First-principles data

## monoclinic HfO2 (P21/c), Ti on Hf's site next to Y on Hf's site, charge 0, spin 1/2, about C1 symmetry, nucleus: O with 3 Hf at 2.16 to 2.19 Å and 1 O at 2.26 Å, with the most spin
DD-PBE0 on HSE06 geometries results
remark: a lower, rearranged state exists
isotropic hyperfine interaction with the oxygen-17 nucleus: -53.9 MHz
electron–nuclear dipolar coupling constant T for ¹⁷O (A∥ = A_iso + 2T): -103 MHz
nuclear quadrupole coupling constant of ¹⁷O: -10.5 MHz
net spin within the atom's Voronoi cell: 0.648 electrons

## alpha-Al2O3 (R-3c), Hf on Al's site next to Hf on Al's site, charge 0, spin 1, about Ci symmetry, nucleus: O with 2 Al at 1.77 to 1.86 Å and 2 Hf at 2.07 to 2.11 Å, 2.07 Å from the atom with the most spin, mean of 2 alike
r²SCAN on HSE06 geometries results
remark: the ground state is unsure; in a test radical the isotropic part was over 25% off the all-electron value
isotropic hyperfine interaction with the oxygen-17 nucleus: -2.69 MHz
electron–nuclear dipolar coupling constant T for ¹⁷O (A∥ = A_iso + 2T): 2.31 MHz